| formula | space group | system | theory | E_surf [J/m²] |
|---|---|---|---|---|
| YV₂Al₄ | I4/mmm | (101) slab, d_slab = 4.1 Å | DFT-r2SCAN | 1.83 |
| ZrAuCu | P-6m2 | (11-20) slab, d_slab = 11.2 Å | DFT-PBEsol | 2.08 |
| SrAgBiSe₃ | P2₁/m | (010) slab, d_slab = 8.4 Å | r²SCAN+D3(BJ) | 0.65 |
| AuCu₃Sn₂Bi₂ | P3m1 | (11-20) slab, d_slab = 6.4 Å | DFT-r2SCAN | 0.70 |